Computed values

Ag4MnGe2S7 (Cc) / r2SCAN meta-GGA / electron occupation of the 4d subshell per silver atom: 9.8 / centroid of the occupied Ag 4d PDOS (E_VBM = 0): -2.99 eV / electron occupation of the 3d subshell per manganese atom: 5.3 / centroid of the occupied Mn 3d PDOS (E_VBM = 0): -2.75 eV / electron occupation of the 4s subshell per germanium atom: 1.2 / centroid of the occupied Ge 4s PDOS (E_VBM = 0): -10.49 eV